Within EAM (force field), trigonal CuNiAl [P3m1] (remark: doubtful: it relaxed to a cell whose proportions differ from the given one's by over 8%) is found to have a lowest zone-centre optic mode frequency (negative when imaginary) of 83.71 1/cm.